| Crystal | System | Theory | Remark | Result |
|---|---|---|---|---|
| vacuum-separated ZrO2 (101) slab containing 6 cation planes and constructed from the tetragonal structure (space group P42/nmc) | 1 lanthanum in place of zirconium with 1 fluorine in place of oxygen per 45 Å² cell, outermost cation layer, clean, Miller indices from a 3.6×3.6×5.2 Å cell | r2SCAN+rVV10 | not checked against measurements | energy of solution of La from hexagonal La2O3 and HF, releasing monoclinic ZrO2 and H2O -2.761 eV per La; change in vacuum-level offset upon doping (face nearer the dopants minus far face) -0.42 eV |
| free-standing (101)-oriented anatase TiO2 film (I41/amd, 6 cation layers thick) | 1 La_Ti and 1 H_i in a bare 2×1 cell of 39 Å², dopants in the first subsurface cation layer | r2SCAN+rVV10 | not checked against measurements | solution energy (taking up hexagonal La2O3 and H2O and giving off rutile TiO2) 1.244 eV per La; change in vacuum-level offset upon doping (face nearer the dopants minus far face) -0.18 eV |